PBEsol on HSE06 geometries run on alpha-Al2O3 in R-3c, Hf on Al's site next to Mg on Al's site, charge +1, spin 1/2, about C1 symmetry, nucleus: Al with 6 O at 1.81 to 2.00 Å, 1.84 Å from the atom with the most spin (remark: the isotropic part lacks core polarization) finished: ²⁷Al Fermi contact coupling A_iso = -17.9 MHz, ²⁷Al anisotropic hyperfine constant b (A∥ = a + 2b) = 0.49 MHz
DD-PBE0 on HSE06 geometries run on m-hafnium oxide, aluminum incorporated on the hafnium sublattice neighboring tungsten incorporated on the hafnium sublattice, charge -2, spin 3/2, about C1 symmetry, nucleus: Al with 6 O at 1.86 to 2.18 Å, part of the defect, 3.79 Å from the atom with the most spin (remark: the isotropic part lacks core polarization) finished: ²⁷Al Fermi contact coupling A_iso = 6.22 MHz, ²⁷Al anisotropic hyperfine constant b (A∥ = a + 2b) = 0.49 MHz
DD-PBE0 on HSE06 geometries run on aluminum nitride (AlN), tantalum incorporated on the aluminum sublattice, charge -1, spin 3/2, about Cs symmetry, nucleus: Al with 4 N at 1.86 to 1.95 Å, 2.93 Å from the atom with the most spin, mean of 2 alike (remark: sensitive to the k-mesh; the isotropic part lacks core polarization) finished: ²⁷Al Fermi contact coupling A_iso = 1.98 MHz, ²⁷Al anisotropic hyperfine constant b (A∥ = a + 2b) = 2.62 MHz
HSE run on gallium nitride (GaN), aluminum incorporated on the gallium sublattice neighboring calcium incorporated on the gallium sublattice, charge +1, spin 1, about C1 symmetry, nucleus: Al with 4 N at 1.85 to 1.91 Å, part of the defect, 4.0 Å from the atom with the most spin (remark: the isotropic part lacks core polarization) finished: ²⁷Al Fermi contact coupling A_iso = -1.01 MHz, ²⁷Al anisotropic hyperfine constant b (A∥ = a + 2b) = 0.19 MHz
r²SCAN on HSE06 geometries run on cubic yttrium oxide, aluminum incorporated on the yttrium sublattice neighboring an oxygen vacancy, charge -1, spin 1/2, on the Y site with 6 O at a mean 2.28 Å, about C1 symmetry, nucleus: Al with 2 O at 1.80 to 1.81 Å, part of the defect, 3.31 Å from the atom with the most spin (remark: the isotropic part lacks core polarization) finished: ²⁷Al Fermi contact coupling A_iso = -129 MHz, ²⁷Al anisotropic hyperfine constant b (A∥ = a + 2b) = 17.6 MHz
PBEsol on HSE06 geometries run on tetragonal germanium dioxide, aluminum incorporated on the germanium sublattice neighboring aluminum incorporated on the germanium sublattice, charge -1, spin 1/2, about Cs symmetry, nucleus: Al with 6 O at 1.84 to 2.01 Å, part of the defect, 2.01 Å from the atom with the most spin (remark: the isotropic part lacks core polarization) finished: ²⁷Al Fermi contact coupling A_iso = -10.1 MHz, ²⁷Al anisotropic hyperfine constant b (A∥ = a + 2b) = 0.38 MHz
HSE run on monoclinic gallium oxide, aluminum incorporated on the gallium sublattice neighboring zinc incorporated on the gallium sublattice, charge 0, spin 1/2, on the Ga site with 4 O at a mean 1.84 Å and the Ga site with 6 O at a mean 2.00 Å, about C1 symmetry, nucleus: Al with 6 O at 1.87 to 1.99 Å, part of the defect, 1.96 Å from the atom with the most spin (remark: the isotropic part lacks core polarization) finished: ²⁷Al Fermi contact coupling A_iso = -16.8 MHz, ²⁷Al anisotropic hyperfine constant b (A∥ = a + 2b) = 1.01 MHz
DD-PBE0 on HSE06 geometries run on HfZrO4 in Pc, Al on Hf's site next to Al on Zr's site, polar orthorhombic phase, Hf and Zr in alternate (001) planes, charge -1, spin 1/2, about C1 symmetry, nucleus: Al with 6 O at 1.90 to 2.16 Å, part of the defect, 4.28 Å from the atom with the most spin (remark: this charge is never the stable one; the isotropic part lacks core polarization) finished: ²⁷Al Fermi contact coupling A_iso = -0.12 MHz, ²⁷Al anisotropic hyperfine constant b (A∥ = a + 2b) = 0.22 MHz